Simulation summary

Q: What does HSE give for Mg3ZnO4 in Pm-3m?
A: The calculated band gap is 4.21 eV.